Simulation summary

compound  space group  theory  L* value  a*  colour coordinate b*  C* (CIELAB color)
CaIrGe2  Cmcm  DFT-r2SCAN  74  0.00  7  7
La5RhZn2  Pbam  DFT-r2SCAN  82  -3  5  5
Au3GaBi2  Imm2  DFT-r2SCAN  88  2  0.00  2
Ba2Au6Sn3  P-62m  DFT-r2SCAN  74  7  1  7
ScAg8Zn2  C2/m  DFT-r2SCAN  88  0.00  1  1
Li13Sn5  P-3m1  DFT-r2SCAN  64  5  -7  8
InSnF6  Fm-3m  DFT-r2SCAN  44  -7  19  20
DyFe2B2  I4/mmm  DFT-r2SCAN  74  -2  1  2
V3CoRu2  P4/mmm  DFT-r2SCAN  84  -1  1  1
LaAu4InAl2  R-3m  DFT-r2SCAN  83  -1  -4  5
Ca4IrPd  C2/c  DFT-r2SCAN  76  -2  9  9
Pd5AuAl  P4/mmm  DFT-r2SCAN  80  1  4  4